{"formula": "the gas-phase reaction SiCl3 → SiCl2 + Cl", "xc": "PBE0-D3(BJ)", "d(Si-Cl) to the leaving ligand in the reactant [angstrom]": 2.043, "total Wiberg-Mayer bond order to the leaving ligand": 0.97, "relaxed stretching force constant of the bond being broken [N/m]": 277, "Σq_Bader over the atoms of the leaving ligand, reactant state [e]": -0.73, "non-ZPE-corrected dissociation energy to fragments in their unrelaxed geometries [kJ/mol]": 306}
{"formula": "gas-phase reaction Si(SiH3)Cl3 → Si(SiH3)Cl2 + Cl", "xc": "PBE0-D3(BJ)", "d(Si-Cl) to the leaving ligand in the reactant [angstrom]": 2.044, "total Wiberg-Mayer bond order to the leaving ligand": 0.89, "relaxed stretching force constant of the bond being broken [N/m]": 279, "Σq_Bader over the atoms of the leaving ligand, reactant state [e]": -0.75, "non-ZPE-corrected dissociation energy to fragments in their unrelaxed geometries [kJ/mol]": 445}